First-principles data

Crystal & Case & Functional & Remark & Result \\
\hline
polar orthorhombic (Pca21) HfO2 with Ba on 6.25% of the cation sites and W on 6.25% of the cation sites & stress-free, one quasi-random Hf28Ba2W2O64 cell, single domain, axis 1 the long one and 3 along the polarization as counted from fluorite & HSE & not checked against measurements; uncertain, as one strain is very soft & piezoelectric charge constant d33 -5.1 pm/V; piezoelectric charge constant d31 -24.8 pm/V; piezoelectric charge constant d32 0.8 pm/V; piezoelectric charge constant d15 -13.2 pm/V; piezoelectric charge constant d24 4.4 pm/V \\
polar orthorhombic (Pca21) Hf0.5Zr0.5O2 with Sc on 12.5% of the cation sites and Mo on 6.25% of the cation sites & stress-free, one Hf13Zr13Sc4Mo2O64 SQS, monodomain, 1 = long axis, 3 = polarization direction with fluorite as the nonpolar reference & HSE & not checked against measurements & piezoelectric charge constant d33 -3.6 pm/V; piezoelectric charge constant d31 -13.1 pm/V; piezoelectric charge constant d32 -2.2 pm/V; piezoelectric charge constant d15 -10.8 pm/V; piezoelectric charge constant d24 4.6 pm/V; d33,f with in-plane substrate clamping, along c -5.89 pm/V \\
Ca/Ge co-substituted wurtzite GaN with cation-site fractions of 4.17% Ca and 4.17% Ge & fully relaxed, single Ga44Ca2Ge2N48 SQS, single domain & r²SCAN+rVV10 & this method missed its lab check & piezoelectric charge constant d33 3.1 pm/V; piezoelectric charge constant d31 -1.6 pm/V; piezoelectric charge constant d15 -3.6 pm/V; d33,f with in-plane substrate clamping, along c 2.20 pm/V \\
HfO2:Na (Pca2₁, 6.25% cation-site substitution, 4.69% of O sites vacant for charge balance) & stress-free, one Hf30Na2O61 SQS, monodomain, 1 = long axis, 3 = polarization direction with fluorite as the nonpolar reference & HSE & not checked against measurements; the polar phase is strongly distorted; functionals disagree widely & piezoelectric charge constant d33 0.6 pm/V; d33,f with in-plane substrate clamping, along c 0.13 pm/V \\
polar orthorhombic (Pca21) ZrO2 with Sr on 6.25% of the cation sites and Ta on 12.5% of the cation sites & stress-free, one quasi-random Zr26Ta4Sr2O64 cell, single domain, axis 1 the long one and 3 along the polarization as counted from fluorite & r²SCAN+rVV10 & not checked against measurements & piezoelectric charge constant d33 -1.1 pm/V; piezoelectric charge constant d31 -4.8 pm/V; piezoelectric charge constant d32 -4.0 pm/V; piezoelectric charge constant d15 -2.3 pm/V; piezoelectric charge constant d24 12.5 pm/V; d33,f with in-plane substrate clamping, along c -3.75 pm/V \\
polar orthorhombic (Pca21) Hf0.5Zr0.5O2 with Zn on 6.25% of the cation sites and W on 6.25% of the cation sites & stress-free, one Hf14Zr14Zn2W2O64 SQS, monodomain, 1 = long axis, 3 = polarization direction with fluorite as the nonpolar reference & HSE & not checked against measurements & piezoelectric charge constant d33 -1.8 pm/V; piezoelectric charge constant d31 -9.4 pm/V; piezoelectric charge constant d32 -1.6 pm/V; piezoelectric charge constant d15 -6.6 pm/V; piezoelectric charge constant d24 6.5 pm/V; d33,f with in-plane substrate clamping, along c -4.21 pm/V \\
wurtzite-type ZnO containing Ge at 2.08% of cation sites and charge-balancing cation vacancies at 2.08% of cation sites & fully relaxed, single Zn46GeO48 SQS, single domain & HSE & the same calculation in r2SCAN+rVV10 missed its lab check & piezoelectric charge constant d33 10.3 pm/V; piezoelectric charge constant d31 -5.0 pm/V; piezoelectric charge constant d15 -10.1 pm/V; d33,f with in-plane substrate clamping, along c 5.60 pm/V \\
polar orthorhombic (Pca21) HfO2 with Ca on 3.12% of the cation sites and W on 3.12% of the cation sites & stress-free, one Hf30CaWO64 SQS, monodomain, 1 = long axis, 3 = polarization direction with fluorite as the nonpolar reference & LDA & not checked against measurements & piezoelectric charge constant d33 -2.5 pm/V; piezoelectric charge constant d31 -2.1 pm/V; piezoelectric charge constant d32 -1.7 pm/V; piezoelectric charge constant d15 -1.7 pm/V; piezoelectric charge constant d24 7.7 pm/V; d33,f with in-plane substrate clamping, along c -3.78 pm/V \\
As-doped wurtzite GaN (4.17% anion substitution) & fully relaxed Ga48N46As2 supercell, single-domain & r²SCAN & the same calculation in r2SCAN+rVV10 missed its lab check & piezoelectric charge constant d33 2.5 pm/V; piezoelectric charge constant d31 -1.2 pm/V; piezoelectric charge constant d15 -2.7 pm/V; d33,f with in-plane substrate clamping, along c 1.92 pm/V \\
wurtzite ZnO with S on 8.33% of the anion sites & stress-free, Zn48O44S4 cell, single domain & GGA-PBEsol & the same calculation in r2SCAN+rVV10 missed its lab check & piezoelectric charge constant d33 11.2 pm/V; piezoelectric charge constant d31 -5.7 pm/V; piezoelectric charge constant d15 -13.2 pm/V; d33,f with in-plane substrate clamping, along c 5.65 pm/V \\
wurtzite-type Zn0.67Mg0.33O containing La at 4.17% of cation sites and charge-balancing cation vacancies at 2.08% of cation sites & fully relaxed, single Zn29Mg16La2O48 SQS, single domain & GGA-PBEsol & the same calculation in r2SCAN+rVV10 missed its lab check & piezoelectric charge constant d33 18.3 pm/V; piezoelectric charge constant d31 -7.8 pm/V; piezoelectric charge constant d15 -10.8 pm/V; d33,f with in-plane substrate clamping, along c 9.74 pm/V \\
polar orthorhombic (Pca21) Hf0.5Zr0.5O2 with La on 12.5% of the cation sites and Mo on 6.25% of the cation sites & stress-free, one Hf13Zr13La4Mo2O64 SQS, monodomain, 1 = long axis, 3 = polarization direction with fluorite as the nonpolar reference & r²SCAN+rVV10 & not checked against measurements; uncertain, as one strain is very soft & piezoelectric charge constant d33 -4.3 pm/V; piezoelectric charge constant d31 -7.0 pm/V; piezoelectric charge constant d32 0.2 pm/V; piezoelectric charge constant d15 -3.1 pm/V; piezoelectric charge constant d24 10.6 pm/V \\
polar orthorhombic Hf0.5Zr0.5O2 (space group Pca2_1) with 6.25% of the cations replaced by Y and 3.12% of the anions replaced by Cl & stress-free, one Hf15Zr15Y2O62Cl2 SQS, monodomain, 1 = long axis, 3 = polarization direction with fluorite as the nonpolar reference & LDA & not checked against measurements & piezoelectric charge constant d33 -3.6 pm/V; piezoelectric charge constant d31 -0.9 pm/V; piezoelectric charge constant d32 -2.7 pm/V; piezoelectric charge constant d15 -1.7 pm/V; piezoelectric charge constant d24 7.4 pm/V; d33,f with in-plane substrate clamping, along c -4.85 pm/V \\
polar orthorhombic (Pca21) Hf0.5Zr0.5O2 with Sc on 9.38% of the cation sites and V on 9.38% of the cation sites & stress-free, one Hf13Zr13Sc3V3O64 SQS, monodomain, 1 = long axis, 3 = polarization direction with fluorite as the nonpolar reference & r²SCAN+rVV10 & not checked against measurements; uncertain, as one strain is very soft; functionals disagree widely & piezoelectric charge constant d33 -2.9 pm/V \\
polar orthorhombic HfO2 whose cation sites are 6.25% Al and 6.25% Gd, with 3.12% of the O sites vacant to compensate & stress-free, one Hf28Al2Gd2O62 SQS, monodomain, 1 = long axis, 3 = polarization direction with fluorite as the nonpolar reference & r²SCAN+rVV10 & not checked against measurements; the polar phase is strongly distorted; uncertain, as one strain is very soft; functionals disagree widely & piezoelectric charge constant d33 -0.6 pm/V \\
polar orthorhombic (Pca21) ZrO2 with Zn on 6.25% of the cation sites and W on 6.25% of the cation sites & stress-free, one Zr28Zn2W2O64 SQS, monodomain, 1 = long axis, 3 = polarization direction with fluorite as the nonpolar reference & LDA & not checked against measurements & piezoelectric charge constant d33 -3.3 pm/V; piezoelectric charge constant d31 -2.4 pm/V; piezoelectric charge constant d32 -2.7 pm/V; piezoelectric charge constant d15 -2.3 pm/V; piezoelectric charge constant d24 10.2 pm/V; d33,f with in-plane substrate clamping, along c -5.04 pm/V \\